Q: What does PBEsol give for the band of the C-C stretch of CH2 bonded to two C (mixed with the bend of CH bonded to two C and Ir; the 4th highest in wavenumber of 4 such; one mode per cell) at the reacting site after the step O-H* + Ir(EtCp)(cod) → O-Ir(cod)* + EtCpH (cod = 1,5-cyclooctadiene) on α-cristobalite SiO2(101) with 4.9 single silanols per nm² (1.6 nm² cell) (remark: not checked against measurements; another conformer than in r2SCAN+rVV10; the product may have lower forms; rough, from few k-points)?
A: The in-plane infrared intensity Ix + Iy per cell is 0.3 km/mol.